Calculated properties

When an aluminum-on-magnesium substitution (AlMg) in orthorhombic Mg3Cs4H10 (space group No. 64) (site 4a: 0 0 0) is calculated with DD-RSH-CAM (remark: further charges may be stable), the (+/0) donor level above the valence band is 4.86 eV, the (+/0) donor level below the conduction band is 0.79 eV, the (0/-) acceptor level above the valence band is 5.19 eV and the (0/-) acceptor level below the conduction band is 0.46 eV.